First-principles data

## Br3OW in P-1
HSE06 results
calculated bandgap: 1.02 eV